DFT results

With PBE, we obtain for the (0001) surface of Ag3As (P63/mmc) (4.8 Å film) an E_surf of 0.57 J/m^2.
With r2SCAN, we obtain for Ta₂AgLiO₆ (#155) a harmonic mean of the directional hole effective masses of 1.959 m₀.
With LDA, we obtain for Pb substituting for Ga (next to 1 In and 3 Se) in In2Ga2SSe3 (P3m1) (under +1% of biaxial strain in the (0001) plane (on the ordered crystal's own axes), 1 in 8) (remark: doubtful: the moment doesn't fit the electron count, so bands are partly filled on this k-mesh) a net μ_spin per cell of 0.555 μ_B and a largest local spin magnetic moment μ_spin of 0.123 μ_B.
Calculations on a (0001) slab of trigonal tellurium (6.0 Å thick film) with HSE06 (remark: doubtful) yield a calculated smallest direct gap of 1.446 eV. In the lab, bulk Te (hexagonal, P3121) shows a band gap of 0.34 eV.
Calculations on SnHfSi2O8 (Imm2) with PBEsol (remark: doubtful: it includes the strain energy of another functional's geometry) yield an enthalpy of mixing ΔH_mix from the Immm end members SnSi₃O₈ and SnHf₃O₈ of 61.77 meV atom⁻¹.
Calculations on the (111) surface of bcc Fe (Im-3m) (5.6 Å film) with EAM (force field) yield an E_surf of 2.00 J/m^2. When Fe (Im-3m) is measured, the mean surface energy is 2 J/m².
Calculations on NbTiSr₂O₆ (#123) with PBEsol yield an atomic volume of 12.4 Å^3/atom.
With PBE, we obtain for spinel Rh₂MgO₄ (remark: doubtful) a static dielectric constant κ of 10.8.